First-principles data

[r2SCAN] LuAuAl in P-62m: enthalpy of formation = -0.85 eV per atom